{"formula": "NiV2S6", "sg": "C2/m", "xc": "r2SCAN+rVV10", "ε″ (interband, 0.5 eV)": 15, "ε″ (interband, 0.75 eV)": 8.6, "ε″ (interband, 1 eV)": 8.9, "ε″ (interband, 1.25 eV)": 6.2, "ε″ (interband, 1.5 eV)": 11, "ε″ (interband, 2 eV)": 12}
{"formula": "Mn2HfTiO6", "sg": "R3", "xc": "r2SCAN+U", "mean atomic volume [Å^3/atom]": 11}